Computed values

MgInAlO₄ (Cm, monoclinic), Si_Al (4-fold site), 1 out of 4
functional: PBEsol+D3(BJ)
remark: doubtful: it includes the strain energy of another functional's geometry
ΔE_sub: 2.24 eV

Al₂Ge₂O₇ (P2₁/m, monoclinic), In_Ge (site 1 of 2), 1 out of 8
functional: DFT (r2SCAN)
ΔE_sub: 2.53 eV